First-principles data

r²SCAN+U+rVV10 gives monoclinic Ga2MnBr4Cl4 (space group C2/m) an electron density of states mass of 0.56 m_e, an effective density of conduction states at 300 K of 1e+19 per cm³, a distance to the next conduction band of its spin of 0.47 eV, a hole mass of 4.8 m_e, a hole density of states mass of 5.7 m_e and an effective density of valence states at 300 K of 3.4e+20 per cm³.

r2SCAN gives monoclinic sodium trisilicate (space group P2_1/c) an electron density of states mass of 0.52 m_e, an effective density of conduction states at 300 K of 9.3e+18 per cm³, a distance to the next conduction band of 1.28 eV, a hole density of states mass of 31 m_e, an effective density of valence states at 300 K of 4.4e+21 per cm³ and a distance to the next valence band of 0.00 eV.

r²SCAN+rVV10 gives monoclinic NpLi2K2Te4 (space group C2/m) an electron density of states mass of 10 m_e, an effective density of conduction states at 300 K of 8.3e+20 per cm³, a distance to the next conduction band of its spin of 0.00 eV, a hole mass of 1.2 m_e, a hole density of states mass of 1.7 m_e and an effective density of valence states at 300 K of 5.6e+19 per cm³.

r2SCAN gives monoclinic VCrLa2S6 (space group P2_1/c) an electron density of states mass of 2.0 m_e, an effective density of conduction states at 300 K of 7.2e+19 per cm³, a distance to the next conduction band of its spin of 0.00 eV, a distance to the conduction bottom of the other spin of 0.64 eV, a hole mass of 2.4 m_e and a hole density of states mass of 2.0 m_e.

r²SCAN+rVV10 gives monoclinic C15H20O2 (space group Cc) an electron density of states mass of 12 m_e, an effective density of conduction states at 300 K of 1e+21 per cm³, a distance to the next conduction band of 0.00 eV, a hole mass of 12 m_e, a hole density of states mass of 7.9 m_e and an effective density of valence states at 300 K of 5.6e+20 per cm³.

r²SCAN+rVV10 gives monoclinic CeCl3F (space group C2/m) an electron density of states mass of 33 m_e, an effective density of conduction states at 300 K of 4.7e+21 per cm³, a distance to the next conduction band of 0.01 eV, a hole mass of 2.2 m_e, a hole density of states mass of 2.7 m_e and an effective density of valence states at 300 K of 1.1e+20 per cm³.

r²SCAN+rVV10 predicts that C7H14ClNO2 (space group P21/m) has an electron density of states mass of 14 m_e, an effective density of conduction states at 300 K of 1.4e+21 per cm³, a distance to the next conduction band of 0.22 eV, a hole mass of 8.7 m_e, a hole density of states mass of 13 m_e and an effective density of valence states at 300 K of 1.2e+21 per cm³.

r2SCAN gives Mg3TiO2(BO3)2 (space group Pmc21) an electron density of states mass of 7.3 m_e, an effective density of conduction states at 300 K of 5e+20 per cm³, a distance to the next conduction band of 0.00 eV, a hole mass of 11 m_e, a hole density of states mass of 12 m_e and an effective density of valence states at 300 K of 1e+21 per cm³.

r2SCAN predicts that trigonal Nb4Ti3Ba8O24 (space group P3m1) has an electron density of states mass of 1.6 m_e, an effective density of conduction states at 300 K of 4.9e+19 per cm³, a distance to the next conduction band of 0.09 eV, a hole mass of 3.9 m_e, a hole density of states mass of 3.0 m_e and an effective density of valence states at 300 K of 1.3e+20 per cm³.

r2SCAN predicts that cubic SnCuRuNb (space group F-43m) has an electron density of states mass of 0.87 m_e, an effective density of conduction states at 300 K of 2e+19 per cm³, a distance to the next conduction band of 0.36 eV, a hole mass of 0.87 m_e, a hole density of states mass of 3.4 m_e and an effective density of valence states at 300 K of 1.6e+20 per cm³.

r2SCAN predicts that Rb2Pb(OH)6 (space group R-3) has an electron density of states mass of 0.51 m_e, an effective density of conduction states at 300 K of 9.3e+18 per cm³, a distance to the next conduction band of 4.25 eV, a hole mass of 5.8 m_e, a hole density of states mass of 15 m_e and an effective density of valence states at 300 K of 1.5e+21 per cm³.

r2SCAN predicts that triclinic Al3CuSe5 (space group P1) has an electron density of states mass of 0.21 m_e, an effective density of conduction states at 300 K of 2.4e+18 per cm³, a distance to the next conduction band of 1.46 eV, a hole mass of 2.0 m_e, a hole density of states mass of 3.6 m_e and an effective density of valence states at 300 K of 1.7e+20 per cm³.